DFT results

r²SCAN gives monoclinic Al8 Au2 Pd1 Y4 Zn1 (space group Cm, #8) (-1.5% uniaxial strain along [001]) a length of lattice vector a of 8.765 Å, a unit-cell parameter b of 13.64 Å, a c-axis lattice parameter of 5.496 Å, a calculated density of 6.231 g/cc, a mean NN distance of 2.703 Å and a shortest bond length from Zn to its first coordination sphere of 2.700 Å.
HSE gives tetragonal Ba1 Mg1 O1 Sb2 Sr2 (space group I4mm, #107) a length of lattice vector a of 4.973 Å, a c-axis lattice parameter of 17.08 Å, a calculated density of 4.690 g/cc and a mean NN distance of 2.709 Å.